Calculated properties

We ran r²SCAN on a neutral Dy vacancy (VDy) in DyRuSi2 (space group Pbcm, no. 57) (dysprosium-rich environment) and found that its formation energy is 4.19 eV.
When a neutral Te vacancy (VTe) in Tm11Sb2Te20 (space group P2/m, no. 10) (tellurium-rich environment) is calculated with r²SCAN, the formation energy is 0.27 eV.
We ran r²SCAN on a neutral Lu vacancy (VLu) in Lu8O11 (space group P-1, no. 2) (lutetium-rich environment) and found that its formation energy is 3.50 eV.
When a neutral Cu vacancy (VCu) in Cu2WTe4 (space group I-43m, no. 217) (copper-rich environment) is calculated with r²SCAN, the formation energy is 1.11 eV.
We ran r²SCAN on a neutral O vacancy (VO) in Ag24Cd7O32 (space group I23, no. 197) (oxygen-rich environment) and found that its formation energy is 0.57 eV.
When a neutral O vacancy (VO) in MgSc6Hf(AsO4)8 (space group I-42m, no. 121) (oxygen-rich environment) is calculated with r²SCAN, the formation energy is 2.34 eV.
When a neutral Te vacancy (VTe) in LuAlTe3 (space group R3m, no. 160) (tellurium-rich environment) is calculated with HSE06+D3, the formation energy is 2.88 eV.
We ran r²SCAN on a neutral O vacancy (VO) in RbBaSbO4 (space group P2_12_12_1, no. 19) (oxygen-rich environment) and found that its formation energy is 2.21 eV.
We ran r²SCAN on a neutral Fe vacancy (VFe) in Fe4AlSi3 (space group P4/mmm, no. 123) (iron-rich environment) and found that its formation energy is 1.37 eV.
When a neutral Nb vacancy (VNb) in Nb3Ru (space group P4/mmm, no. 123) (niobium-rich environment) is calculated with r²SCAN, the formation energy is 2.09 eV.
We ran r²SCAN on a neutral O vacancy (VO) in KSr3Ir6O19 (space group R3, no. 146) (oxygen-rich environment) and found that its formation energy is 0.50 eV.
We ran r²SCAN on a neutral Hg vacancy in Zr5AgHg2 (space group I4/mmm) (Hg-rich) and found that its formation energy is 3.04 eV.
We ran r²SCAN on a neutral In vacancy (VIn) in La2Pt4In3 (space group Cmce, no. 64) (indium-rich environment) and found that its formation energy is 1.56 eV.
We ran r2SCAN+rVV10 on a neutral Cd vacancy (VCd) in BaCd4Al12Se9S12 (space group Fmm2, no. 42) (cadmium-rich environment) and found that its formation energy is -0.03 eV.
We ran r2SCAN+rVV10 on a neutral Te vacancy in NaYTe2 (space group R-3m) (Te-rich) and found that its formation energy is 4.36 eV.
We ran r²SCAN on a neutral O vacancy (VO) in TaSbO5 (space group Cc, no. 9) (oxygen-rich environment) and found that its formation energy is 2.87 eV.
When a neutral Ti vacancy (VTi) in Ti8Ru13Ge7 (space group P4/nmm, no. 129) (titanium-rich environment) is calculated with r²SCAN, the formation energy is 1.68 eV.
When a neutral Al vacancy in Zr3AlC2 MAX phase (space group P63/mmc) (Al-rich) is calculated with r²SCAN, the formation energy is 2.33 eV.
When a neutral O vacancy (VO) in Zn2Ni3O8 (space group C2/m, no. 12) (oxygen-rich environment) is calculated with r2SCAN+U, the formation energy is 1.24 eV.
We ran r²SCAN on a neutral O vacancy (VO) in Li2MgHfO4 (space group P2/c, no. 13) (oxygen-rich environment) and found that its formation energy is 7.15 eV.
We ran r²SCAN on a neutral O vacancy (VO) in Dy5Os2O12 (space group C2/m, no. 12) (oxygen-rich environment) and found that its formation energy is 3.46 eV.
When a neutral O vacancy (VO) in BeIn2O4 (space group Pnma, no. 62) (oxygen-rich environment) is calculated with r²SCAN, the formation energy is 4.29 eV.
When a neutral C vacancy (VC) in PaZrC2 (space group R-3m, no. 166) (carbon-rich environment) is calculated with r²SCAN, the formation energy is 1.71 eV.
We ran r²SCAN on a neutral O vacancy (VO) in Bi4Co6O19 (space group I23, no. 197) (oxygen-rich environment) and found that its formation energy is -0.03 eV.
When a neutral S vacancy in PdMo13S26 (space group R3) (S-rich) is calculated with HSE06+D3, the formation energy is 0.96 eV.
When a neutral Y vacancy in Y2MgTe4 (space group Pnma) (Y-rich) is calculated with r2SCAN+rVV10, the formation energy is 6.95 eV.
When a neutral Se vacancy in Pt2GaGeSe8 (space group C2/m) (Se-rich) is calculated with r2SCAN+D4, the formation energy is 0.43 eV.
When a neutral N vacancy (VN) in Mn5FeCr6N12 (space group Cmmm, no. 65) (nitrogen-rich environment) is calculated with r²SCAN, the formation energy is 1.27 eV.
We ran r²SCAN on a neutral O vacancy (VO) in CdSc4Hf(AsO4)6 (space group Cm, no. 8) (oxygen-rich environment) and found that its formation energy is 2.34 eV.
We ran r²SCAN on a neutral O vacancy (VO) in BaMn4O8 (space group I4/m, no. 87) (oxygen-rich environment) and found that its formation energy is 2.81 eV.
When a neutral Lu vacancy (VLu) in LuAsO3 (space group Pnma, no. 62) (lutetium-rich environment) is calculated with r²SCAN, the formation energy is 10.72 eV.
When a neutral Te vacancy (VTe) in Li6GeTe (space group I4_1/amd, no. 141) (tellurium-rich environment) is calculated with r2SCAN+rVV10, the formation energy is 3.86 eV.